[r2SCAN+rVV10 with HSE06 band edges] tetragonal SnZn2Se4 in I-4, Se on the Sn site: PL FWHM (300 K, hole capture, initial charge -1) = 0.44 eV
[r2SCAN] monoclinic Ca4SiN4(001) surface in P21/c, top layer Ca, then N: offset of the empty surface band minimum below the bulk CBM = 0.98 eV, direction-averaged surface stress (tensile positive) = 1.0 N/m